| formula | space group | system | method | remark | CBM depth below vacuum [eV] |
|---|---|---|---|---|---|
| (1 1 0) K2Se5 surface | C2/m, monoclinic | 12.3 Å slab | HSE06 | - | 1.84 |
| (1 1 0) RbLiZnO2 surface | C2/m, monoclinic | 12.7 Å slab | r²SCAN | - | 1.33 |
| (11-20) SrZrPI surface | R3m, rhombohedral | 8.1 Å slab | HSE06 | doubtful: this k-mesh is coarse for a metal | 2.07 |
| (1 0 0) Pb2SeTe surface | Pmmn, orthorhombic | 17.7 Å slab | PBEsol | - | 4.12 |